| compound | symmetry | case | theory | D(E) averaged from about 0.4 eV below to about 0.4 eV above EF [states/eV per atom] |
|---|---|---|---|---|
| Rh2Ga5 | P-1 | neutral Rh_Ga center (12-fold site), 28 atoms per supercell | r²SCAN+SOC | 0.258 |
| Ta2NbWS8 | P-6m2 | - | rVV10 | 0.515 |